Calculated properties

compound, space group, system, method, result
SnTi2O5, P21, -, r2SCAN+rVV10, net spin moment 0.00 μB/atom
LaCCl, C2/m, -, r2SCAN+rVV10, "largest principal value of the plasma frequency tensor 4.79 eV; v_F (rms) 5.56 10⁵ m/s; ρλ product 26.3 10⁻¹⁶ Ω m²; resistivity × electron MFP, best axis 13.8 10⁻¹⁶ Ω m²; signed spin polarisation of the current (majority +, minority −) 0.00 %"
Sn3Al2N4, P3m1, -, r2SCAN+rVV10, net spin moment 0.01 μB/atom
Ga2SiS5, C2221, -, DFT (r2SCAN), E_f -0.77 eV/atom
chalcopyrite CuGaSe2, I-42d, (110) surface, DFT (r2SCAN), ionization potential 5.28 eV
BiTi2CsTe, I4mm, -, DFT (r2SCAN), modulus of rigidity 15 GPa; elastic modulus 39 GPa
NiVY, P4/nmm, "double counting: fixed, bands: pbesol, kelvin: 600", "PBEsol+DMFT at 600 K with a fixed double counting, paramagnetic", DMFT bandgap E_g in the PM phase 0.0 eV; DMFT mass enhancement 1.40; γ_DMFT per f.u. 14.8 mJ/(mol K²); largest long-lived local moment along one axis in paramagnetic DMFT 0.60 μB; largest unscreened (instantaneous) local moment along one axis within DMFT 2.06 μB
CdSrFr2At6, P-3m1, -, r2SCAN+rVV10, average volume per atom 48.4 A^3/atom
ZnPb7Cs8O12, R3, -, hybrid DFT (HSE06), calculated bandgap 2.69 eV
ScTlTe2, R-3m, -, DFT (r2SCAN), calculated bandgap 0.30 eV
Pt2TiGe, P63/mmc, -, DFT (r2SCAN), ρ_calc 13.17 g/cm³; decomposition energy (negative if stable) 135 meV/atom; cohesive energy per atom 5.72 eV/atom; total density of states (TDOS) at E_F 0.78 per eV per atom
Zn4P2S, P43212, -, r2SCAN+rVV10, modulus of rigidity 39 GPa; elastic modulus 100 GPa